r2SCAN with HSE06 band edges gives interstitial C in ScAl7N8 [Cm] (an ordered alloy) (remark: a lower state may be missing; such peaks were too low in GaN) a vertical emission energy for radiative hole capture by the 0 state of 1.96 eV.

r2SCAN with HSE06 band edges + a polaron self-interaction correction gives Sr on Si's site in alpha-Si3N4 [P31c] (on the 6c site with 4 N neighbours at a mean 1.74 Å) (remark: a charge may not be stable; such peaks were too low in GaN) a photoluminescence peak energy for radiative recombination of a conduction-band electron with the defect in charge state -1 of 2.08 eV.